HSE06 + SOC run on monoclinic NiP2Se6 (C2), conduction electrons finished: S (900 K, doping 1e+18 cm⁻³) = 20 uV/K, S (900 K, doping 1e+19 cm⁻³) = -197 uV/K, S (900 K, doping 1e+20 cm⁻³) = -338 uV/K, S (900 K, doping 1e+21 cm⁻³) = -155 uV/K
r2SCAN + SOC run on PbSnTe2 (R3m), electrons (remark: The undoped crystal's own electrons and holes change the coefficient by 10 μV/K or more up to 10¹⁹ per cm³ at 300 K, up to 10²⁰ at 600 K and up to 10²⁰ at 900 K, and the second set's often at heavier doping and lower temperature too. Those values hang on the gap, and on giving electrons and holes the same relaxation time. r2SCAN usually makes a gap too narrow. HSE06 gives these bands a gap of 0.16 eV) finished: S (900 K, doping 1e+18 cm⁻³) = -49 uV/K, S (900 K, doping 1e+19 cm⁻³) = -62 uV/K, S (900 K, doping 1e+20 cm⁻³) = -144 uV/K, S (900 K, doping 1e+21 cm⁻³) = -84 uV/K
HSE06 + SOC run on tetragonal Ba2Sr2As2O (I4/mmm), conduction electrons finished: S (900 K, doping 1e+18 cm⁻³) = -496 uV/K, S (900 K, doping 1e+19 cm⁻³) = -303 uV/K, S (900 K, doping 1e+20 cm⁻³) = -132 uV/K
HSE06 + SOC run on monoclinic BiScO4 (P2/c), conduction electrons finished: S (900 K, doping 1e+18 cm⁻³) = -566 uV/K, S (900 K, doping 1e+19 cm⁻³) = -370 uV/K, S (900 K, doping 1e+20 cm⁻³) = -197 uV/K, S (900 K, doping 1e+21 cm⁻³) = -91 uV/K
HSE06 + SOC run on rhombohedral ordered CdTe0.5S0.5 (R3m), holes finished: S (900 K, doping 1e+18 cm⁻³) = 204 uV/K, S (900 K, doping 1e+19 cm⁻³) = 358 uV/K, S (900 K, doping 1e+20 cm⁻³) = 179 uV/K, S (900 K, doping 1e+21 cm⁻³) = 61 uV/K
r2SCAN + SOC run on rhombohedral Ba3InRhO6 (R-3c), conduction electrons finished: S (900 K, doping 1e+18 cm⁻³) = -608 uV/K, S (900 K, doping 1e+19 cm⁻³) = -412 uV/K, S (900 K, doping 1e+20 cm⁻³) = -230 uV/K, S (900 K, doping 1e+21 cm⁻³) = -115 uV/K
HSE06 + SOC run on orthorhombic SrZn2O3 (Immm), holes finished: S (900 K, doping 1e+18 cm⁻³) = 762 uV/K, S (900 K, doping 1e+19 cm⁻³) = 564 uV/K, S (900 K, doping 1e+20 cm⁻³) = 366 uV/K, S (900 K, doping 1e+21 cm⁻³) = 172 uV/K
r2SCAN + SOC run on monoclinic Zn3Mo2O9 (P2_1/m), conduction electrons (remark: The electrons are so heavy that they may hop rather than move in bands, which the calculation assumes) finished: S (900 K, doping 1e+18 cm⁻³) = -792 uV/K, S (900 K, doping 1e+19 cm⁻³) = -594 uV/K, S (900 K, doping 1e+20 cm⁻³) = -396 uV/K, S (900 K, doping 1e+21 cm⁻³) = -200 uV/K
r2SCAN + SOC run on WTe2 (Pmn21), holes (remark: The undoped crystal's own electrons and holes change the coefficient by 10 μV/K or more up to 10²⁰ per cm³ at 300 K, up to 10²¹ at 600 K and up to 10²¹ at 900 K, and the second set's often at heavier doping and lower temperature too. Those values, of which some even have their sign reversed, hang on the overlap, and on giving electrons and holes the same relaxation time. r2SCAN can close a real gap. HSE06 gives these bands no gap) finished: S (900 K, doping 1e+18 cm⁻³) = -31 uV/K, S (900 K, doping 1e+19 cm⁻³) = -29 uV/K, S (900 K, doping 1e+20 cm⁻³) = -13 uV/K, S (900 K, doping 1e+21 cm⁻³) = 94 uV/K
HSE06 run on hexagonal SmMgGa (P-62m), holes finished: S (900 K, doping 1e+18 cm⁻³) = -30 uV/K, S (900 K, doping 1e+19 cm⁻³) = -30 uV/K, S (900 K, doping 1e+20 cm⁻³) = -23 uV/K, S (900 K, doping 1e+21 cm⁻³) = 42 uV/K
r2SCAN + SOC run on monoclinic Ba5SrTe6 (C2/m), holes finished: S (900 K, doping 1e+18 cm⁻³) = 645 uV/K, S (900 K, doping 1e+19 cm⁻³) = 447 uV/K, S (900 K, doping 1e+20 cm⁻³) = 257 uV/K, S (900 K, doping 1e+21 cm⁻³) = 106 uV/K
r2SCAN + SOC run on orthorhombic SrAu2GeSe4 (I222), conduction electrons (remark: The undoped crystal's own electrons and holes change the coefficient by 10 μV/K or more up to 10¹⁸ per cm³ at 900 K, and the second set's often at heavier doping and lower temperature too. Those values hang on the gap, and on giving electrons and holes the same relaxation time. r2SCAN usually makes a gap too narrow. HSE06 gives these bands a gap of 1.11 eV) finished: S (900 K, doping 1e+18 cm⁻³) = -311 uV/K, S (900 K, doping 1e+19 cm⁻³) = -392 uV/K, S (900 K, doping 1e+20 cm⁻³) = -216 uV/K, S (900 K, doping 1e+21 cm⁻³) = -93 uV/K
HSE06 + SOC run on monoclinic IrAsP (P2_1/c), conduction electrons finished: S (900 K, doping 1e+18 cm⁻³) = -696 uV/K, S (900 K, doping 1e+19 cm⁻³) = -506 uV/K, S (900 K, doping 1e+20 cm⁻³) = -314 uV/K, S (900 K, doping 1e+21 cm⁻³) = -162 uV/K
r2SCAN + SOC run on tetragonal ordered CaSe0.25S0.75 (P4/mmm), conduction electrons finished: S (900 K, doping 1e+18 cm⁻³) = -644 uV/K, S (900 K, doping 1e+19 cm⁻³) = -446 uV/K, S (900 K, doping 1e+20 cm⁻³) = -253 uV/K, S (900 K, doping 1e+21 cm⁻³) = -94 uV/K
r2SCAN + SOC run on BiScO3 (R3c), holes finished: S (900 K, doping 1e+18 cm⁻³) = 887 uV/K, S (900 K, doping 1e+19 cm⁻³) = 688 uV/K, S (900 K, doping 1e+20 cm⁻³) = 490 uV/K, S (900 K, doping 1e+21 cm⁻³) = 290 uV/K
HSE06 + SOC run on trigonal La3Ga2AlO9 (P-3m1), conduction electrons finished: S (900 K, doping 1e+18 cm⁻³) = -601 uV/K, S (900 K, doping 1e+19 cm⁻³) = -404 uV/K, S (900 K, doping 1e+20 cm⁻³) = -213 uV/K, S (900 K, doping 1e+21 cm⁻³) = -76 uV/K
HSE06 + SOC run on alpha-cristobalite GeO2 (P41212), electrons finished: S (900 K, doping 1e+18 cm⁻³) = -533 uV/K, S (900 K, doping 1e+19 cm⁻³) = -337 uV/K, S (900 K, doping 1e+20 cm⁻³) = -155 uV/K
HSE06 + SOC run on SiSe2 (P21/c), holes finished: S (900 K, doping 1e+18 cm⁻³) = 800 uV/K, S (900 K, doping 1e+19 cm⁻³) = 602 uV/K, S (900 K, doping 1e+20 cm⁻³) = 404 uV/K, S (900 K, doping 1e+21 cm⁻³) = 205 uV/K
r2SCAN + SOC run on tetragonal Ba2Sc2O5 (P4/mmm), conduction electrons finished: S (900 K, doping 1e+18 cm⁻³) = -599 uV/K, S (900 K, doping 1e+19 cm⁻³) = -402 uV/K, S (900 K, doping 1e+20 cm⁻³) = -212 uV/K, S (900 K, doping 1e+21 cm⁻³) = -67 uV/K
HSE06 run on triclinic Sm3AuO6 (P-1), conduction electrons finished: S (900 K, doping 1e+18 cm⁻³) = -724 uV/K, S (900 K, doping 1e+19 cm⁻³) = -526 uV/K, S (900 K, doping 1e+20 cm⁻³) = -328 uV/K, S (900 K, doping 1e+21 cm⁻³) = -131 uV/K
HSE06 + SOC run on emplectite (BiCuS2), conduction electrons finished: S (900 K, doping 1e+18 cm⁻³) = -600 uV/K, S (900 K, doping 1e+19 cm⁻³) = -548 uV/K, S (900 K, doping 1e+20 cm⁻³) = -355 uV/K, S (900 K, doping 1e+21 cm⁻³) = -170 uV/K
r2SCAN + SOC run on cubic TiPtSi (F-43m), conduction electrons (remark: The undoped crystal's own electrons and holes change the coefficient by 10 μV/K or more up to 10¹⁸ per cm³ at 900 K, and the second set's often at heavier doping and lower temperature too. Those values hang on the gap, and on giving electrons and holes the same relaxation time. HSE06 gives these bands a gap of 1.55 eV) finished: S (900 K, doping 1e+18 cm⁻³) = -446 uV/K, S (900 K, doping 1e+19 cm⁻³) = -482 uV/K, S (900 K, doping 1e+20 cm⁻³) = -295 uV/K, S (900 K, doping 1e+21 cm⁻³) = -136 uV/K
r2SCAN + SOC run on monoclinic HgPdP2O7 (C2/c), conduction electrons finished: S (900 K, doping 1e+18 cm⁻³) = -748 uV/K, S (900 K, doping 1e+19 cm⁻³) = -550 uV/K, S (900 K, doping 1e+20 cm⁻³) = -352 uV/K, S (900 K, doping 1e+21 cm⁻³) = -155 uV/K
r2SCAN + SOC run on monoclinic NaLiSi2O5·2H2O (C2/c), conduction electrons finished: S (900 K, doping 1e+18 cm⁻³) = -553 uV/K, S (900 K, doping 1e+19 cm⁻³) = -356 uV/K, S (900 K, doping 1e+20 cm⁻³) = -171 uV/K